Calculated properties

Task: estimate the HSE06 hybrid DFT result for the (11-20) surface of Al4Cu3 (R-3m) (4.2 Å film).
Answer: theoretical band gap 0.0 eV

Task: estimate the r2SCAN+SOC result for neutral antisite Sc on the Hf sublattice (Sc(Hf)) (site 2 of 3) in Hf5ScN6 (C2/m) (36-atom cell).
Answer: density of states within about 0.4 eV of the Fermi level 0.276 states/eV per atom